{"formula": "AlAu₂Ti (110) surface", "sg": "Fm3̄m", "case": "4.5 Å thick film", "xc": "HSE06 hybrid DFT", "density of states within about 0.2 eV of the Fermi level [states/eV per atom]": 0.654}
{"formula": "Cs2SrMnBr6", "sg": "P-3m1", "case": "(10-10) surface, 13.3 Å film", "xc": "r2SCAN meta-GGA", "largest spin moment on one atom [μB]": 4.615}
{"formula": "211 MAX phase AlNb₂C", "case": "Re-for-Al substitution (ReAl), 1 in every 8 substituted", "xc": "r2SCAN+SOC", "density of states within about 0.4 eV of the Fermi level [states/eV per atom]": 0.412}
{"formula": "SrMgAgAl2", "sg": "Imm2", "case": "(010) surface, 4.5 Å film", "xc": "PET-OMat-S (machine-learned potential)", "surface energy [J/m2]": 0.71}
{"formula": "Fe6PtNi2", "sg": "C2/m", "xc": "DFT (PBEsol)", "shortest distance between two atoms [Å]": 2.439}
{"formula": "Ag₃MgCa₄Sr₄", "sg": "P1", "xc": "r2SCAN meta-GGA", "theoretical band gap [eV]": 0.00}
{"formula": "Al₃Fe₄ (001) surface", "sg": "I4/mmm", "case": "9.8 Å thick film", "xc": "DFT (PBEsol)", "magnetic moment [μB/atom]": 1.11}
{"formula": "Sr3Au2", "sg": "R-3", "xc": "r2SCAN+SOC", "density of states within about 0.4 eV of the Fermi level [states/eV per atom]": 0.647}
{"formula": "ordered K₀.₅Na₀.₅Ta₀.₅Nb₀.₅O₃", "sg": "Pmmm", "xc": "r2SCAN meta-GGA", "formation energy [eV/atom]": -2.86}
{"formula": "Mo₄Ta₃Ti", "sg": "P4/mmm", "xc": "BEEF-vdW", "density of states within about 0.4 eV of the Fermi level [states/eV per atom]": 1.060}
{"formula": "GaIrFe", "sg": "P6̄2m", "xc": "PBEsol+DMFT", "largest lasting moment of a d shell in the paramagnet [μB]": 2.464, "largest instantaneous moment of a d shell [μB]": 2.722}
{"formula": "Ga₄Mn₃ (101̄1) surface", "sg": "R3̄m", "case": "3.5 Å thick film", "xc": "r2SCAN meta-GGA", "surface energy [J/m2]": 1.15}
{"formula": "Ni₂Ir₇Y₃", "sg": "C2/m", "xc": "HISS", "density of states within about 0.4 eV of the Fermi level [states/eV per atom]": 0.551}
{"formula": "Na5GaGe2", "sg": "P21/m", "case": "Cd substituting for Ga, 1 in 4", "xc": "AM05", "remark": "doubtful: it includes the strain energy of another functional's geometry", "substitution energy [eV]": 0.67}
{"formula": "Mo₂Ta₅ (001) surface", "sg": "C2/m", "case": "7.2 Å thick film", "xc": "r2SCAN meta-GGA", "theoretical band gap [eV]": 0.00}
{"formula": "RhRu₄Ti₅ (110) surface", "sg": "P4/mmm", "case": "4.3 Å thick film", "xc": "PET-OMAD-S (machine-learned potential)", "surface energy [J/m2]": 2.24}